At the ωB97M-V//ωB97X-D3(BJ) level, the gas-phase formation of Ga(CH3)2Br and BBr2CH3 from Ga(CH3)3 and BBr3 via ligand exchange (remark: not checked against measurements) shows an enthalpy of reaction at 298 K of -113.2 kJ mol⁻¹, a ΔG_rxn (100 °C, 1 bar) of -117.5 kJ mol⁻¹, a ΔG_rxn (200 °C, 1 bar) of -118.6 kJ mol⁻¹, a ΔG_rxn (300 °C, 1 bar) of -119.6 kJ mol⁻¹ and a ΔG_rxn (400 °C, 1 bar) of -120.6 kJ mol⁻¹.
According to CCSD(T)//ωB97X-D3(BJ), the gas-phase protolysis Mo(OH)2Cl3 + H2O → Mo(OH)3Cl2 + HCl (remark: the same calculation in ωB97M-V missed its lab check on transition metals' reaction enthalpies) has an enthalpy of reaction at 298 K of 7.6 kJ mol⁻¹.
According to PBE0-D3(BJ), the gas-phase reaction CH3CH2NCH2 → C2H4 + CH2NH (remark: not checked against measurements) has a reaction enthalpy at 298 K of 107.1 kJ mol⁻¹ and a molar reaction entropy at 298 K, 1 bar of 149 J/(mol K).
At the r²SCAN-D4//ωB97X-D3(BJ) level, the gas-phase insertion HfCl4 + SiHCl → Hf(SiHCl2)Cl3 (remark: the same calculation in ωB97M-V missed its lab check on transition metals' reaction enthalpies; the bond is only partly broken in the product) shows an enthalpy of reaction at 298 K of -101.0 kJ mol⁻¹.
At the PBE0-D3(BJ)//ωB97X-D3(BJ) level, the gas-phase formation of CrH(O)2Cl and Al(CH3)2Cl from CrO2Cl2 and AlH(CH3)2 via ligand exchange (remark: not checked against measurements; a species has a lower, rearranged form) shows an enthalpy of reaction at 298 K of -81.2 kJ mol⁻¹.
According to PW6B95-D3(BJ)//ωB97X-D3(BJ), the abstraction reaction Nb(CH3)3Cl2 + CH3 → Nb(CH2)(CH3)2Cl2 + CH4 in the gas phase (remark: the same calculation in ωB97M-V missed its lab check on transition metals' reaction enthalpies; a species has a lower, rearranged form) has an enthalpy of reaction at 298 K of -39.6 kJ mol⁻¹.
At the r²SCAN-D4//ωB97X-D3(BJ) level, the gas-phase formation of AlH(CH3)Cl and Si(CH3)4 from Al(CH3)2Cl and SiH(CH3)3 via ligand exchange (remark: not checked against measurements) shows an enthalpy of reaction at 298 K of 3.6 kJ mol⁻¹.
At the ωB97M-V//ωB97X-D3(BJ) level, the gas-phase oxidative addition Rh(hfac)(CO)2 + CH3CH2I → Rh(C2H5)(hfac)I(CO)2 (hfac: hexafluoroacetylacetonate) (remark: this method missed its lab check on transition metals' reaction enthalpies) shows an enthalpy of reaction at 298 K of -9.1 kJ mol⁻¹, a ΔG_rxn (100 °C, 1 bar) of 59.7 kJ mol⁻¹, a ΔG_rxn (200 °C, 1 bar) of 79.0 kJ mol⁻¹, a ΔG_rxn (300 °C, 1 bar) of 98.1 kJ mol⁻¹ and a ΔG_rxn (400 °C, 1 bar) of 117.1 kJ mol⁻¹.
According to CCSD(T)//ωB97X-D3(BJ), the gas-phase formation of TiH2(CH3)Cl and SiH3Cl from TiH(CH3)Cl2 and SiH4 via ligand exchange (remark: not checked against measurements) has an enthalpy of reaction at 298 K of 128.0 kJ mol⁻¹.
At the ωB97M-V//ωB97X-D3(BJ) level, the gas-phase protolysis WH2Cp2 + PH3 → WH2(PH2)Cp + CpH (remark: this method missed its lab check on transition metals' reaction enthalpies) shows an enthalpy of reaction at 298 K of 236.9 kJ mol⁻¹, a ΔG_rxn (100 °C, 1 bar) of 218.2 kJ mol⁻¹, a ΔG_rxn (200 °C, 1 bar) of 213.0 kJ mol⁻¹, a ΔG_rxn (300 °C, 1 bar) of 207.9 kJ mol⁻¹ and a ΔG_rxn (400 °C, 1 bar) of 202.6 kJ mol⁻¹.
According to CCSD(T)//ωB97X-D3(BJ), the gas-phase formation of WO2(C2H5)2 and Zn(C2H5)Cl from WO2(C2H5)Cl and Zn(C2H5)2 via ligand exchange (remark: not checked against measurements) has an enthalpy of reaction at 298 K of -23.4 kJ mol⁻¹.
According to PW6B95-D3(BJ)//ωB97X-D3(BJ), the gas-phase reaction MoO2(acac)2 + SiH(NH2)3 → MoH(O)2(acac) + Si(NH2)3(OC(CH3)(CHC(O)(CH3))) (second reactant: a molecular model of a hydride on nitride; surface modeled: silicon nitride; acac: acetylacetonate) (remark: not checked against measurements) has an enthalpy of reaction at 298 K of 42.9 kJ mol⁻¹.